Ba2SbTaO6 in Fm-3m (at 2.5 GPa) was studied in SevenNet-l3i5 (machine-learned potential), where its volume per atom equals 15.6 Å³ per atom. ordered Al0.5Ga0.5As in Cm was studied in GFN1-xTB (tight binding), where its volume per atom equals 22.8 Å³ per atom. NbSSe in R3m (constrained to the MoSSe lattice) was studied in DFT (PBE), where its total density of states (TDOS) at EF equals 0.902 states/eV per atom and its average Fermi velocity equals 2.549 10⁵ m/s. Within DFT (PBE), W3MoSi8 in C2/m (+3% biaxial strain in the (010) plane, other dimensions held) is found to have a density of states N(E) averaged over approximately EF ± 0.4 eV of 0.158 states/eV per atom. GeIn2S2Te2 in I-4m2 was studied in DFT (PBEsol), where its density of states N(E) averaged over approximately EF ± 0.2 eV equals 0.309 states/eV per atom. ordered Ge0.5Sn0.5O2 in P-4m2 was studied in PET-OMAD-S (machine-learned potential), where its lowest q = 0 optical phonon frequency ν_opt (minus sign if imaginary) equals 87.61 1/cm. Within RPBE, Cr4GaTlC2 in P-6m2 is found to have a density of states N(E) averaged over approximately EF ± 0.2 eV of 0.999 states/eV per atom. Zr2PO in R-3m (at 7.5 GPa) was studied in revPBE, where its average Fermi velocity equals 5.329 10⁵ m/s.